Calculated properties

We ran PBEsol on MgLa2FeO6 (space group R-3) and found that its lattice parameter along the a axis is 5.468 angstrom, its lattice constant c is 13.09 angstrom, its theoretical density is 6.671 g/cc and its average nearest-neighbor distance is 1.997 angstrom.
When ordered Ga0.5Al0.5Se (space group I4/mcm) is calculated with LDA (remark: doubtful: it includes the strain energy of another functional's geometry), the formation energy is -0.56 eV/atom.
We ran MACE-MPA-0 (machine-learned potential) on Fe5Pt2PdNi2 (space group P4/mmm) and found that its single-crystal elastic constant C44 is 109.1 GPa, its polycrystalline Poisson's ratio ν (Hill average) is 0.310, its speed of sound (longitudinal, polycrystalline) is 5.208 km/s, its speed of sound (shear waves, polycrystal) is 2.731 km/s and its θD from the mean sound velocity is 385.3 K.
We ran HSE06 on La2Hf2O5Se2 (space group I4/mmm) and found that its calculated band gap Eg is 2.82 eV.